According to r2SCAN, an interfacial As-vacancy–2H complex at the Al2O3/GaAs(001) interface with Ga termination (1.7 Å into GaAs from interface 1 (cation-terminated top (001) face of GaAs, in contact with Al2O3)) (remark: one site in one model; one charge is only metastable; the same calculation in HSE06 missed its lab check) has a -2/-3 trap level above the GaAs valence band edge of 1.17 eV.